orthorhombic Mo2Pb3Sb (Fmm2, #42), constrained to the Mo2Sn3Sb lattice
functional: HSE06 hybrid DFT
lowest optical phonon at the zone centre (negative if imaginary): 85.00 cm⁻¹

tetragonal ScSi4TaZr4 (P4/m, #83)
functional: DFT (PBEsol)
volume: 18 Å³ per atom

rhombohedral SSe5Sn3 (R3, #146)
functional: rVV10
lattice constant a: 6.758 Å
lattice constant c: 18.06 Å
density: 5.460 g/cm³
mean distance to the nearest neighbour: 2.720 Å
mean distance from Se to its 3 nearest neighbours: 2.778 Å

CsRbThBaS4 (P2/m)
functional: MACE-MPA-0 (machine-learned potential)
volume: 34 Å³ per atom

4H-zinc monosulfide (P63mc, #186), ε_[0001] = +1%, uniaxial
functional: vdW-DF
calculated band gap: 2.1 eV
observed: unstrained ZnS (4H, P63mc): band gap = 3.85 eV

orthorhombic AuSr2 (Pnnm, #58)
functional: vdW-DF-C09
lowest optical phonon at the zone centre (negative if imaginary): 38.04 cm⁻¹

tetragonal Ir2LaTi2 (I4/mmm, #139)
functional: MS2
density of states within about 0.2 eV of the Fermi level: 0.957 states/eV per atom

rhombohedral Cu3Te2 (R32, #155), constrained to the Pd3Te2 lattice
functional: MS-B86bl
density of states within about 0.2 eV of the Fermi level: 0.771 states/eV per atom

tetragonal Ni2PdZn (P4/mmm, #123)
functional: HSE03
density of states within about 0.2 eV of the Fermi level: 0.275 states/eV per atom
spin polarisation near the Fermi level: -36.37 %
largest spin moment on one atom: 0.919 μB

monoclinic ordered Mg0.25Hg0.25Zn0.5Te0.5Se0.5 (C2, #5)
functional: SevenNet-0 (machine-learned potential)
volume: 29 Å³ per atom

rhombohedral As4Ga7P3 (R3m, #160)
functional: r2SCAN meta-GGA
hole mass (harmonic mean over directions): 0.194 m_e

alpha-AuF6O2, external pressure of 1 GPa
functional: r²SCAN+D3(BJ)
largest spin moment on one atom: 0.339 μB